## gas-phase reaction TiI4 + HF → TiFI3 + HI
CCSD(T)//PBE0-D3(BJ) results
remark: not checked against measurements; the barrier from the reactants' complex may be much higher
ΔH‡ (298 K), one step, relative to separated reactants: 46.0 kJ/mol

## RhCl(CO)2 + CH4 → RhH(CH3)Cl(CO)2 (gas phase, oxidative addition)
ωB97M-V//ωB97X-D3(BJ) results
remark: this method missed its lab check on activation energies
activation enthalpy at 298 K relative to the separated reactants on the singlet surface: 61.3 kJ/mol

## the gas-phase reaction Ti(OiPr)4 + H2 → TiH(OiPr)3 + iPrOH
ωB97M(2)//PBE0-D3(BJ) results
remark: not checked against measurements; the saddle lies below the separated products
ΔH‡ (298 K), one step, relative to separated reactants: 143.9 kJ/mol

## the gas-phase silylation Ni(CH2CHCH2)Cp + SiH4 → Ni(CH2CHCH2)(SiH3) + CpH
ωB97M-V//ωB97X-D3(BJ) results
remark: not checked against measurements; the saddle lies below the separated products; part of the path wasn't followed, so the barrier may be higher
activation enthalpy at 298 K relative to the separated reactants on the singlet surface: 117.7 kJ/mol

## the gas-phase reaction Ti(C5Me5)(OMe)3 + NH3 → Ti(C5Me5)(NH2)(OMe)2 + MeOH
r²SCAN-D4//PBE0-D3(BJ) results
remark: not checked against measurements; the saddle lies below the separated products; the barrier from the reactants' complex may be much higher
ΔH‡ (298 K), one step, relative to separated reactants: 48.7 kJ/mol

## the gas-phase reaction GaMe3 + HF → GaMe2F + CH4
CCSD(T)//PBE0-D3(BJ) results
remark: not checked against measurements; the barrier from the reactants' complex may be much higher
ΔH‡ (298 K), one step, relative to separated reactants: 21.8 kJ/mol

## gas-phase reaction ZnCl(NHMe) → ZnHCl + HN=CH2
CCSD(T)//PBE0-D3(BJ) results
remark: not checked against measurements
one-step activation enthalpy at 298 K: 179.6 kJ/mol

## gas-phase reaction TiEt4 + NH3 → TiEt3(NH2) + C2H6
PBE0-D3(BJ) results
remark: not checked against measurements; the barrier from the reactants' complex may be much higher
ΔH‡ (298 K), one step, relative to separated reactants: 37.0 kJ/mol
S(TS) − ΣS(separated reactants) at 298 K and 1 bar, one step: -182 J/(mol K)